* near-interface Hf-O bond in amorphous HfO₂ on 1L WS₂, 2.2 Å into the amorphous HfO2 from interface 1, total charge 0, reaction: Hf-O + HF → Hf-F + H-O: HISS (remark: one path at one site in one model; not checked against measurements) final-state energy relative to the isolated neutral site and gas-phase HF -0.92 eV
* IGZO (ZnInGaO₄) in R3m, Sn-on-Zn substitution, ordered approximant, net defect charge +2 e, 1×10²⁶ defects/m³, e-ph scattering omitted: PBEsol (partly with r2SCAN force constants) + T-matrix and Boltzmann transport (remark: the same calculation in r2SCAN missed its lab check on dopants that give free carriers; the defect's scattering is probably a little low; the real, disordered material conducts heat much less well) average inverse relaxation time for phonon-defect scattering at 0.5 THz 0.013 ns⁻¹, average inverse relaxation time for phonon-defect scattering at 1 THz 0.25 ns⁻¹